First-principles data

Formula & Symmetry & Method & Incompressibility [GPa] \\
\hline
CuSm2RbS4 & Cmcm, orthorhombic & r²SCAN+rVV10 & 58 \\
Sn2Os8Ta3Sc3 & Pm-3m, cubic & r²SCAN+rVV10 & 252 \\